RbU(SO$_{4}$)$_{2}$ (space group P6$_{3}$/mmc, hexagonal) was studied in r2SCAN+U, where its energy separation between the spin-up and spin-down conduction band minima equals 0.73 eV.